Computed values

[N12] trigonal ZnSb₂O₆ (zinc antimonate) (P3̄1m): effective mass of electrons = 0.26 m_0
[r2SCAN+rVV10] orthorhombic Zr₃TiSe₈ (Cmmm) (remark: doubtful: it includes the strain energy of another functional's geometry): E_f = -1.35 eV/atom
[LDA+U] rhombohedral CaCoF₆ (R3̄m): magnetic moment = 0.63 μ_B/atom
[PBEsol] cubic AgPd₂Zn (Fm3̄m), I4/mmm symmetry prior to optimization: E_f = -0.30 eV/atom
[SCAN] trigonal MgLaNi₂Sb₂ (P3̄m1): density of states N(E) averaged over approximately EF ± 0.2 eV = 0.474 states/eV per atom
[PET-OMat-S (machine-learned potential)] TiCoBi (F-43m): longitudinal sound speed in the polycrystalline material = 4.621 km/s, transverse sound velocity vt of the polycrystalline aggregate = 2.476 km/s, θD^el = 312.4 K
[PET-OMat-S+D3(BJ) (machine-learned potential)] monoclinic CuBi₂S₃F (P2₁/m), ε_[010] = -1%, uniaxial: E_strain = 0.303 meV per atom, longitudinal stress in uniaxial tension (+) or compression (−) = -0.560 GPa
[HSE06] tetragonal Rb₂SnBr₂I₂ (I4/mmm): calculated Eg (direct) = 1.622 eV, mh* (harmonic average over directions) = 0.179 m_0, G_VRH = 5.74 GPa, Young's modulus E in the Hill approximation = 15.07 GPa, elastic constant C11 = 34.11 GPa, elastic constant C12 = 4.94 GPa